Q: What does r2SCAN give for a (100)-oriented surface of Rb2VCl3F in Immm (6.3 Å thick layer) (remark: not the ground state)?
A: The specific surface energy is 0.36 J/m².

Task: estimate the PBEsol result for a (001)-oriented surface of Pd2In in Pnma (8.2 Å thick layer).
Answer: specific surface energy 1.44 J/m²

Task: estimate the AM05 result for a (100)-oriented surface of Fe6PtNi2 in C2/m (10.5 Å thick layer) (remark: doubtful: it includes the strain energy of another functional's geometry).
Answer: specific surface energy 3.42 J/m²

Q: What does MS0 give for a (110)-oriented surface of HfTiAuCu in P4mm (11.6 Å thick layer) (remark: doubtful: it includes the strain energy of another functional's geometry)?
A: The specific surface energy is 1.76 J/m².